We ran r²SCAN+rVV10 on MgGeI₄ (space group C2/m, no. 12) and found that its computed band gap of the monolayer is 2.76 eV, its computed lowest single-layer direct bandgap is 2.87 eV and its computed single-layer band gap including spin-orbit interaction is 2.68 eV.
When MnCo₅MgO₁₂ (space group P1, no. 1) is calculated with HSE, the computed band gap of the monolayer is 2.51 eV.
We ran HSE on La2WTe6O18 (space group P3c1) and found that its computed band gap of the monolayer is 3.83 eV.
We ran HSE on Hf₂Ba₃Se₇ (space group Cmmm, no. 65) and found that its computed band gap of the monolayer is 1.05 eV.
We ran HSE on Nb2SiTe4 (space group P21/c) and found that its computed band gap of the monolayer is 0.85 eV.
We ran HSE on CaSbS₂F (space group P4/nmm, no. 129) and found that its computed band gap of the monolayer is 0.41 eV.
We ran r²SCAN+rVV10 on Al₂SrBr₈ (space group P2/c, no. 13) and found that its computed band gap of the monolayer is 5.01 eV.
When LiInCl4 (space group C2/m) is calculated with HSE, the computed band gap of the monolayer is 5.02 eV.
We ran HSE on AlS₂H (space group Cmc2₁, no. 36) and found that its computed band gap of the monolayer is 2.90 eV.
We ran r²SCAN+rVV10 on Mo₂SBr₂ (space group Cmcm, no. 63) and found that its computed band gap of the monolayer is 1.22 eV.
We ran HSE on FeMnS₂ (space group P4̄m2, no. 115) and found that its computed band gap of the monolayer is 2.69 eV.
We ran r²SCAN+U+rVV10 on Mn2Cl3F (space group C2/m) and found that its computed band gap of the monolayer is 4.17 eV and its computed lowest single-layer direct bandgap is 4.17 eV.
We ran HSE on Bi₂Sr₂S₅ (space group P3̄m1, no. 164) and found that its computed band gap of the monolayer is 2.24 eV.
When Bi₂O₅Te (space group Aem2, no. 39) is calculated with r²SCAN+rVV10, the computed band gap of the monolayer is 3.29 eV and the computed single-layer band gap including spin-orbit interaction is 3.03 eV.
We ran HSE on HfGeTe4 (space group Cmc21) and found that its computed band gap of the monolayer is 1.33 eV.
We ran r²SCAN+rVV10 on C8H7KO2Se (space group P21/c) and found that its computed band gap of the monolayer is 3.05 eV and its computed lowest single-layer direct bandgap is 3.07 eV.